Simulation summary

| Formula | Case | Method | Remark | Result |
|---|---|---|---|---|
| an N vacancy near the interface of Si3N4 on the polar faces of GaN | 3.4 Å into the amorphous Si3N4 from interface 1, the Ga face, (0001), of GaN against Si3N4, total charge +1, reaction: the N vacancy + H2 → 2 H on its cations | r2SCAN + harmonic transition-state theory | one path at one site in one model; only H's modes are counted; no tunnelling; not checked against measurements | forward H/D kinetic isotope effect at 125 °C 1.7; forward H/D kinetic isotope effect at 400 °C 1.8; KIE (kH/kD) of the reverse reaction at 125 °C 1.7; KIE (kH/kD) of the reverse reaction at 400 °C 1.5 |
| host O atom near the interface of a-HfO2 on a-In3GaZn2O8 | 6.4 Å into the amorphous In3GaZn2O8 from interface 1, total charge +1, reaction: O-H → H on another O, sought towards the channel's middle | r2SCAN + harmonic transition-state theory | one path at one site in one model; may include a change elsewhere in the stack; only H's modes are counted; no tunnelling; not checked against measurements | forward H/D kinetic isotope effect at 125 °C 3.6; forward H/D kinetic isotope effect at 400 °C 2.3 |
| a regular Ga-O bond near the interface of amorphous HfO2 on amorphous InGa3Zn2O8 | 1.6 Å into the amorphous InGa3Zn2O8 from interface 2, total charge 0, reaction: among the atoms of Ga-O + H2, a step that breaks Ga-O, In-O, In-O, Hf-O, Hf-H and H-H and forms In-H, O-Hf and O-H | r2SCAN + harmonic transition-state theory | one path at one site in one model; a more direct path may be much lower; the reactants have a lower arrangement; only H's modes are counted; no tunnelling; not checked against measurements | forward H/D kinetic isotope effect at 125 °C 2.2; forward H/D kinetic isotope effect at 400 °C 2.0 |
| near-interface Si dangling bond with two Si and one O back-bonds at SiO2 on Si-strained Si0.75Ge0.25(001) | 0.7 Å into the Si0.75Ge0.25 from interface 2, total charge 0, reaction: Si-H + H′2 → Si-H′ + HH′ | r2SCAN + harmonic transition-state theory | one path at one site in one model; only H's modes are counted; no tunnelling; the same calculation in HSE06 missed its lab check | forward H/D kinetic isotope effect at 125 °C 3.0; forward H/D kinetic isotope effect at 400 °C 2.4 |